DFT-r2SCAN gives In3Mo4Zr2C3 in C2/c, no. 15 a shortest Mo–C distance of 2.12 Å, a shortest Zr–C distance of 2.29 Å and a distance between nearest indium atoms of 2.97 Å.
r2SCAN+U predicts that CaBi2FeO6 in R3 has a shortest Fe–O distance of 1.99 Å, a shortest Bi–O distance of 2.27 Å and a shortest Ca–O distance of 2.27 Å.